Simulation summary

Q: What does r²SCAN+SOC give for trigonal TaWMo2N4 (No. 164) (3 GPa)?
A: The near-Fermi-level density of states (DOS, window half-width ≈ 0.2 eV) is 0.321 states/eV per atom.

Task: estimate the r²SCAN+SOC result for Sr2CaAu (Amm2).
Answer: near-Fermi-level density of states (DOS, window half-width ≈ 0.2 eV) 0.675 states/eV per atom and average electron speed at the Fermi level 3.655 10⁵ m/s

Q: What does r²SCAN+SOC give for BaCaZn2Ag2 (P-3m1)?
A: The near-Fermi-level density of states (DOS, window half-width ≈ 0.2 eV) is 0.601 states/eV per atom.

Task: estimate the PBEsol result for Heusler LiAg2In.
Answer: near-Fermi-level density of states (DOS, window half-width ≈ 0.2 eV) 0.271 states/eV per atom, average electron speed at the Fermi level 12.65 10⁵ m/s, direction-averaged ωp 8.253 eV and orientation-averaged ρλ product 9.332 10⁻¹⁶ Ω m²

Q: What does HSE06 give for tetragonal BaLa2O2 (No. 139)?
A: The near-Fermi-level density of states (DOS, window half-width ≈ 0.2 eV) is 0.689 states/eV per atom, the Hill shear modulus is 10.90 GPa, the VRH Young's modulus is 28.89 GPa, the C11 is 68.74 GPa, the C12 is 5.06 GPa and the C13 is 14.26 GPa.

Q: What does HSE06 give for NbNi2Si2 (I4/mmm) (on the lattice of ZrNi2Si2)?
A: The near-Fermi-level density of states (DOS, window half-width ≈ 0.2 eV) is 0.338 states/eV per atom.

Q: What does HSE12 give for tetragonal LaPd2Au4 (No. 139)?
A: The near-Fermi-level density of states (DOS, window half-width ≈ 0.2 eV) is 0.325 states/eV per atom.

Task: estimate the PBEsol result for tetragonal Ni2CuSn (No. 139) (under biaxial strain of -2% in the (001) plane).
Answer: near-Fermi-level density of states (DOS, window half-width ≈ 0.2 eV) 0.472 states/eV per atom, average electron speed at the Fermi level 5.703 10⁵ m/s, energy relative to the unstrained structure 4.275 meV atom⁻¹ and average in-plane normal stress (+ tensile, − compressive) -3.181 GPa

Task: estimate the PBEsol result for tetragonal Nb2PtAu (No. 123) (remark: doubtful).
Answer: near-Fermi-level density of states (DOS, window half-width ≈ 0.2 eV) 0.687 states/eV per atom and average electron speed at the Fermi level 4.530 10⁵ m/s

Task: estimate the PBEsol result for orthorhombic ZrPtPd2 (No. 63).
Answer: near-Fermi-level density of states (DOS, window half-width ≈ 0.2 eV) 0.273 states/eV per atom, Hill shear modulus 85.72 GPa, VRH Young's modulus 226.6 GPa, Hill-averaged Poisson ratio 0.322, longitudinal sound velocity vl (polycrystalline) 4.981 km/s and transverse elastic wave velocity in the polycrystal 2.554 km/s

Task: estimate the PBEsol result for tetragonal TaVWRu (No. 99) (-4.5% [110] uniaxial strain, lateral dimensions fixed).
Answer: near-Fermi-level density of states (DOS, window half-width ≈ 0.2 eV) 0.497 states/eV per atom, average electron speed at the Fermi level 3.662 10⁵ m/s, energy relative to the unstrained structure 41.72 meV atom⁻¹ and σ (uniaxial, tension positive) -20.72 GPa

Task: estimate the optPBE-vdW result for B2 RhAl (under biaxial strain of -1% in the (111) plane).
Answer: near-Fermi-level density of states (DOS, window half-width ≈ 0.2 eV) 0.329 states/eV per atom, average electron speed at the Fermi level 5.088 10⁵ m/s, energy relative to the unstrained structure 3.131 meV atom⁻¹ and average in-plane normal stress (+ tensile, − compressive) -3.648 GPa

Q: What does PBEsol give for tetragonal SrYNO (No. 123) (at the lattice parameters of CaYNO)?
A: The near-Fermi-level density of states (DOS, window half-width ≈ 0.2 eV) is 0.009 states/eV per atom.

Q: What does optB88-vdW give for Hf2ZrN (Cmmm) (+1.2% uniaxial strain along [010])?
A: The near-Fermi-level density of states (DOS, window half-width ≈ 0.2 eV) is 0.473 states/eV per atom and the average electron speed at the Fermi level is 3.741 10⁵ m/s.

Task: estimate the r2SCAN result for tetragonal Pb5C4Ge (No. 119) (under biaxial strain of -0.5% in the (001) plane).
Answer: near-Fermi-level density of states (DOS, window half-width ≈ 0.2 eV) 0.129 states/eV per atom, energy relative to the unstrained structure 0.397 meV atom⁻¹ and average in-plane normal stress (+ tensile, − compressive) -0.584 GPa

Q: What does HSEsol give for tetragonal CaCuPtSi2 (No. 119) (ε_biax = +2.4% in the (001) plane, all other strains zero)?
A: The near-Fermi-level density of states (DOS, window half-width ≈ 0.2 eV) is 0.343 states/eV per atom, the energy relative to the unstrained structure is 14.17 meV atom⁻¹ and the average in-plane normal stress (+ tensile, − compressive) is 5.542 GPa.

Task: estimate the rev-vdW-DF2 result for cubic BaSr2Mg (No. 225) (remark: doubtful).
Answer: near-Fermi-level density of states (DOS, window half-width ≈ 0.2 eV) 0.898 states/eV per atom and average electron speed at the Fermi level 3.614 10⁵ m/s

Task: estimate the LAK result for tetragonal MoRu3Cu2 (No. 123) (at the lattice parameters of MoPt3Cu2).
Answer: near-Fermi-level density of states (DOS, window half-width ≈ 0.2 eV) 1.434 states/eV per atom

Q: What does AM05 give for cubic MgTiZnPt (No. 216)?
A: The near-Fermi-level density of states (DOS, window half-width ≈ 0.2 eV) is 0.499 states/eV per atom and the average electron speed at the Fermi level is 2.915 10⁵ m/s.

Q: What does LDA give for cubic Lu4O (No. 221)?
A: The near-Fermi-level density of states (DOS, window half-width ≈ 0.2 eV) is 0.976 states/eV per atom.

Task: estimate the r²SCAN+rVV10 result for trigonal TiNbGaC (No. 164).
Answer: near-Fermi-level density of states (DOS, window half-width ≈ 0.2 eV) 0.317 states/eV per atom

Task: estimate the vdW-DF-C09 result for orthorhombic RuB (No. 71).
Answer: near-Fermi-level density of states (DOS, window half-width ≈ 0.2 eV) 0.302 states/eV per atom and average electron speed at the Fermi level 6.262 10⁵ m/s

Task: estimate the HSE06 result for IrRu (Pm-3m).
Answer: near-Fermi-level density of states (DOS, window half-width ≈ 0.2 eV) 0.757 states/eV per atom, degree of spin polarisation around EF -19.50 % and largest atomic spin magnetic moment 1.886 μB

Q: What does HSE06 give for HfMnAu4 (P4/mmm) (at 8 GPa)?
A: The near-Fermi-level density of states (DOS, window half-width ≈ 0.2 eV) is 0.246 states/eV per atom, the degree of spin polarisation around EF is 19.32 % and the largest atomic spin magnetic moment is 4.452 μB.